[HSE] Ba₂Ag₄Bi₃Sb in P4̄m2, neutral silver-site vacancy (V_Ag) (site 3 of 3), 30-atom cell: density of states within about 0.4 eV of the Fermi level = 0.349 states/eV per atom
[HISS] Sr₂PrSbO₆ in P2₁/c, neutral praseodymium-site vacancy (V_Pr), 40-atom cell: calculated gap between filled and empty levels = 3.777 eV, net spin moment of the cell = 3 μB, largest spin moment on one atom = 1.040 μB
[HSE] Ba₃Ti₂O₆ in I4/mmm: density of states within about 0.4 eV of the Fermi level = 0.226 states/eV per atom
[AM05] NiAu4 in I4/m, (110) surface, 13.4 Å film: work function = 4.95 eV
[MACE-MPA-0 (machine-learned potential)] Zr7As4 in P-1, Bi substituting for As (site 4 of 4), 1 in 16: substitution energy = 2.18 eV
[r²SCAN+SOC] Sc₅ZrRu₆ in C2/m: density of states within about 0.4 eV of the Fermi level = 0.753 states/eV per atom
[DFT-LDA] TaPtSe₃Te in Cm, 2D sheet, 2 layers: density of states within about 0.2 eV of the Fermi level = 0.567 states/eV per atom
[r²SCAN] FeRh3Al2 in P4/mmm, (101) surface, 11.2 Å film: net magnetic moment = 0.75 μB per atom
[r²SCAN] (110) CaLaS₂ surface in P4/mmm, 14.3 Å film: calculated band gap = 0.00 eV
[r²SCAN+D3(BJ)+SOC] moncheite (PtTe₂): density of states within about 0.4 eV of the Fermi level = 0.368 states/eV per atom
[GGA-PBEsol] (010) Ca₂Pt₂GaSn₃ surface in Cm, 8.7 Å film: density of states within about 0.2 eV of the Fermi level = 0.400 states/eV per atom
[r²SCAN+rVV10] CrVP₂O₈F₂ in P1̄, neutral phosphorus-site vacancy (v_P), 28-atom cell: net spin moment of the cell = 1 μB, largest spin moment on one atom = 1.002 μB
[optPBE-vdW] (112̄0) Ga₃B₂NP₄ surface in R3m, 6.9 Å film (remark: doubtful: it includes the strain energy of another functional's geometry): surface energy = 0.74 J/m²
[r²SCAN] Ta3W2Mo3 in Immm: volume = 16.4 Å³ per atom
[WC] SrNi2ZnF8 in Cmmm: largest spin moment on one atom = 1.692 μB
[GGA-PBEsol] Ta₂Rh₂In, (001) thin film, about 8 Å thick (on the ordered crystal's own axes): calculated band gap = 0.00 eV